Simulation summary

Q: What does DFT-r2SCAN give for Ta₃Pt₄C [Cmcm] (remark: the magnetic order is undecided)?
A: The net magnetization is 0.02 μ_B/atom.

Q: What does DFT-r2SCAN give for CoPdAs [P6̄2m]?
A: The cell volume per atom is 13.4 Å³/atom.

Task: estimate the the learned potential PET-MAD, at its own relaxed structure and not DFT's result for Sn₂PO₄F [P2₁/c].
Answer: equilibrium volume predicted by a machine-learned interatomic potential 17.05 Å³/atom, E_f (MLIP energies, MLIP-relaxed geometries) -2.049 eV/atom and MLIP energy above competing phases (MLIP-relaxed structures) 23 meV per atom

Q: What does DFT-r2SCAN give for the (110) surface of Mn2RuO6 [P42/mnm]?
A: The workfunction is 6.52 eV.

Task: estimate the DFT-r2SCAN result for NaSiB3 [R-3m].
Answer: shear modulus 74.2 GPa and E 182 GPa

Q: What does the RPA on the bulk modulus (on r2SCAN's orbitals) give for HgCdO₂ [Pnnm]?
A: The B_0 (RPA) is 70 GPa.

Q: What does DFT-r2SCAN give for BaBeO₂ [Cmce]?
A: The net magnetization is 0.00 μ_B/atom.

Q: What does DFT-r2SCAN give for the (110) surface of TlAgS2 [P2/c]?
A: The surface energy per unit area is 0.18 J m-2.

Task: estimate the r2SCAN+U result for TiVO₄ [P2/m].
Answer: crystallographic density D_x 3.99 g/cm³ and ΔE vs. competing phases 27 meV per atom

Q: What does DFT-r2SCAN give for a (0001)-oriented In₂Zr₃TiS₈ surface [R3̄m]?
A: The surface energy per unit area is 0.06 J m-2.

Q: What does DFT-r2SCAN give for HfCo₂Si₂ [I4/mmm] (without spin polarization)?
A: The formation energy is -0.69 eV/atom.

Q: What does DFT-r2SCAN give for TaFe3 [P4/mmm]?
A: The incompressibility is 186 GPa.

Task: estimate the DFT-r2SCAN result for Sr₅VSb₄ [P1̄].
Answer: crystallographic density D_x 4.53 g/cm³, ΔE vs. competing phases 67 meV per atom, cohesive energy per atom 3.44 eV/atom and D(E_F) 0.09 per eV per atom

Q: What does r2SCAN+U give for Ni₃GeO₅ [P1̄]?
A: The maximum local moment m_max is 1.70 Bohr magnetons, the saturation magnetization is 0.26 T and the ferromagnetic stabilization energy relative to the lowest competing magnetic order is -42 meV per magnetic atom.

Q: What does DFT-HSE06 give for K₂AgO(NO₃) [Pca2₁]?
A: The calculated smallest direct band-gap energy E_g,dir is 2.16 eV.

Task: estimate the DFT-r2SCAN result for NaMgSb [F4̄3m].
Answer: incompressibility 35 GPa